Simulation summary

1. MgRh3Ta2 in P4/mmm: r²SCAN Ta 5d PDOS at EF (states/eV/Ta atom) 1.16, Rh 4d PDOS at EF (states/eV/Rh atom) 0.47
2. Cr2NiRu in I4/mmm: r²SCAN (remark: With all its spins parallel, the crystal lies 158 meV per spin above this order in r2SCAN, which is far less than in the model. So its spins don't follow the model, and none of these values can be relied on) mean Cr spin magnetic moment including the spin polarization it induces 2.05 μ_B
3. CrF8H2Na2 in C2/m: HSE06 calculated lowest direct bandgap 3.40 eV
4. BaF6Y in P-1: r²SCAN mean Bader effective charge QB of Ba 1.75 e, mean Bader effective charge QB of Y 2.41 e, mean Bader effective charge QB of F -0.69 e
5. Ta3RuB7 in Cmcm, 99Ru Mössbauer spectrum: r²SCAN Ru isomer shift δ (vs. Ru metal) -0.30 mm/s, quadrupole coupling eQV_zz at the Ru site -0.30 mm/s, main component Vzz of the EFG tensor at Ru -3.82 ×10²¹ V/m², asymmetry parameter of the electric field gradient at Ru 0.86
6. Cu6Ga4La in P-6m2: r²SCAN bulk modulus 110 GPa
7. CrEuHO5 in P2_1/c: HSE06 calculated electronic band gap 3.17 eV
8. BaNi2S3 in P4_12_12: r²SCAN DOS effective mass md* of the conduction band 3.9 m_0, Nc at room temperature 1.9e+20 cm^-3, energy separation between the two lowest conduction bands 0.03 eV, hole effective mass mh* 2.2 m_0, valence band DOS mass 2.1 m_0, effective density of states at the valence band edge at room temperature 7.5e+19 cm^-3